Computed values

Compound  Symmetry  System  Theory  Remark  ³¹P principal hyperfine coupling constant (smallest in magnitude) [MHz]  ³¹P A-tensor principal component of second-largest magnitude [MHz]  ³¹P A-tensor principal component of greatest magnitude [MHz]
zinc-blende GaP  F-43m  Ga on the P site, charge -1, spin 1/2, about Cs symmetry, nucleus: P with 4 Ga at 2.36 to 2.37 Å, 3.9 Å from the atom with the most spin, mean of 2 alike  hybrid DFT (HSE06)  the isotropic part lacks core polarization  44.1  46.5  101